DFT results

* LaKTe₂ (space group R3̄m): r²SCAN+rVV10 barycentre of the filled part of the Te 5s band referenced to the valence band edge Ev -9.60 eV, tellurium 5p occupation number per atom 4.8, barycentre of the filled part of the Te 5p band referenced to the valence band edge Ev -1.20 eV
* SrCuScTeS2 (space group Cmcm): r2SCAN meta-GGA barycentre of the filled part of the Te 5p band referenced to the valence band edge Ev -3.09 eV, sulfur 3p occupation number per atom 5.0, barycentre of the filled part of the S 3p band referenced to the valence band edge Ev -3.73 eV
* SnAcKS₄ (space group P2₁/m): r²SCAN+rVV10 barycentre of the filled part of the Sn 5s band referenced to the valence band edge Ev -8.21 eV, tin 5p occupation number per atom 2.0, sulfur 3p occupation number per atom 4.7, barycentre of the filled part of the S 3p band referenced to the valence band edge Ev -1.73 eV
* K3US4 (space group P2/c): r²SCAN+rVV10 barycentre of the filled part of the S 3p band referenced to the valence band edge Ev -1.62 eV
* Cs3Bi2Br6Cl3 (space group P-3m1): r²SCAN+rVV10 barycentre of the filled part of the Br 4p band referenced to the valence band edge Ev -1.51 eV, chlorine 3p occupation number per atom 5.6, barycentre of the filled part of the Cl 3p band referenced to the valence band edge Ev -2.22 eV
* ZrCuTlTe₂Se (space group Cmcm): r²SCAN+rVV10 barycentre of the filled part of the Se 4p band referenced to the valence band edge Ev -3.71 eV
* MnCuTlCl₆ (space group C2): r²SCAN+U+rVV10 barycentre of the filled part of the Mn 3d band referenced to the valence band edge Ev -3.98 eV, chlorine 3p occupation number per atom 5.5, barycentre of the filled part of the Cl 3p band referenced to the valence band edge Ev -2.52 eV
* Al₄BaTe₇ (space group Pc): r²SCAN+rVV10 barycentre of the filled part of the Te 5p band referenced to the valence band edge Ev -1.94 eV
* ThTe₂I₂ (space group C2/m): r²SCAN+rVV10 barycentre of the filled part of the Te 5p band referenced to the valence band edge Ev -1.97 eV, iodine 5p occupation number per atom 5.2, barycentre of the filled part of the I 5p band referenced to the valence band edge Ev -2.40 eV
* Ni₂GeSe₄ (space group Pnma): r2SCAN meta-GGA barycentre of the filled part of the Se 4p band referenced to the valence band edge Ev -3.23 eV
* K2PuS3 (space group C2/m): r²SCAN+rVV10 barycentre of the filled part of the S 3p band referenced to the valence band edge Ev -1.67 eV
* TiPu₂Rb₂Se₆ (space group C2/m): r²SCAN+rVV10 barycentre of the filled part of the Ti 3d band referenced to the valence band edge Ev -3.21 eV, selenium 4p occupation number per atom 4.6, barycentre of the filled part of the Se 4p band referenced to the valence band edge Ev -2.84 eV
* Na3UI2Br6 (space group C2/m): r²SCAN+U barycentre of the filled part of the Br 4p band referenced to the valence band edge Ev -2.39 eV
* Ba11InAs9 (space group Iba2): r²SCAN+rVV10 barycentre of the filled part of the As 4s band referenced to the valence band edge Ev -9.37 eV, arsenic 4p occupation number per atom 4.7, barycentre of the filled part of the As 4p band referenced to the valence band edge Ev -1.36 eV
* LaNa₂KBr₆ (space group R3): r²SCAN+rVV10 barycentre of the filled part of the Br 4p band referenced to the valence band edge Ev -0.81 eV
* ScPSe2S2 (space group P-1): r²SCAN+rVV10 barycentre of the filled part of the S 3p band referenced to the valence band edge Ev -2.60 eV
* KSbBr₄ (space group C2/c): r²SCAN+rVV10 barycentre of the filled part of the Br 4p band referenced to the valence band edge Ev -1.88 eV
* MnSbS₂Br (space group C2/m): r²SCAN+rVV10 barycentre of the filled part of the S 3p band referenced to the valence band edge Ev -3.32 eV, bromine 4p occupation number per atom 5.6, barycentre of the filled part of the Br 4p band referenced to the valence band edge Ev -2.84 eV
* La₂BaSe₄ (space group Cmcm): r²SCAN+rVV10 barycentre of the filled part of the Se 4p band referenced to the valence band edge Ev -1.33 eV
* Pu₂CrNa₃Se₆ (space group C2/m): r2SCAN meta-GGA barycentre of the filled part of the Se 4p band referenced to the valence band edge Ev -2.79 eV
* Ir₃Bi₃₄Br₃₇ (space group P1): r²SCAN+rVV10 barycentre of the filled part of the Br 4p band referenced to the valence band edge Ev -2.99 eV
* KHgScCl6 (space group P-31c): r²SCAN+rVV10 barycentre of the filled part of the Cl 3p band referenced to the valence band edge Ev -1.50 eV
* ZnInGaSe3S (space group P1): r²SCAN+rVV10 barycentre of the filled part of the Ga 4s band referenced to the valence band edge Ev -7.16 eV, gallium 4p occupation number per atom 1.7, selenium 4p occupation number per atom 4.6, barycentre of the filled part of the Se 4p band referenced to the valence band edge Ev -2.15 eV, sulfur 3p occupation number per atom 4.8, barycentre of the filled part of the S 3p band referenced to the valence band edge Ev -2.53 eV
* ScKTeSe (space group R3m): r²SCAN+rVV10 barycentre of the filled part of the Te 5p band referenced to the valence band edge Ev -2.00 eV, selenium 4p occupation number per atom 5.0, barycentre of the filled part of the Se 4p band referenced to the valence band edge Ev -2.65 eV